First-principles data

When an isolated sheet of HgZnCl₄ (in the HgZnBr₄ lattice) is calculated with HSE06@PBE, the E_vac − E_VBM is 8.5 eV.
When an isolated sheet of HfPtS₄ (under an in-plane biaxial strain of +1%) is calculated with rSCAN, the E_vac − E_VBM is 6.6 eV.
We ran rev-vdW-DF2 on an isolated sheet of AlN and found that its E_vac − E_VBM is 5.5 eV.
When an isolated sheet of SnBiSbTe₄ (uniaxial strain of +2% in the sheet plane, transverse to the shortest primitive vector) is calculated with HSE06@PBE, the E_vac − E_VBM is 5.3 eV.